{"formula": "orthorhombic PaOs₂", "sg": "Cmc2₁", "xc": "DFT-r2SCAN", "crystal density [g/cm^3]": 18.96, "energy relative to competing phases [meV/atom]": -4, "cohesive energy Ec [eV/atom]": 7.87, "total DOS at the Fermi energy [per eV per atom]": 0.69}
{"formula": "orthorhombic KCuO₂", "sg": "Pmmm", "case": "temperature: 300", "xc": "DFT-HSE06", "lattice thermal conductivity along the most conductive direction at room temperature from the Boltzmann transport equation with HSE06 [W/mK]": 27.64, "mean phonon thermal conductivity κph at room temperature for isotopically pure material (Boltzmann transport, HSE06) [W/mK]": 11.05, "Γ_4ph/Γ_total of heat-carrying modes (300 K, BTE, HSE06) [%]": 20.1, "phonon mean free path at 50% cumulative lattice thermal conductivity at room temperature (BTE, HSE06) [nm]": 9.7, "HSE06 lattice thermal conductivity in the a direction at room temperature from the phonon BTE [W/mK]": 27.64, "phononic thermal conductivity κph parallel to the crystallographic b axis at room temperature from the BTE at the HSE06 level [W/mK]": 2.44}